DFT results

We ran DFT-r2SCAN on Fe at the Σ5 symmetric tilt grain boundary with [001] tilt axis and (310) GB plane in bcc Mo (on a Mo site at a distance of 1.2 Å from the grain boundary plane, 1 solute atom per 0.78 nm² of boundary) (remark: this method missed its lab check) and found that its segregation energy from a substitutional site in bulk Mo (negative if bound) is -0.26 eV.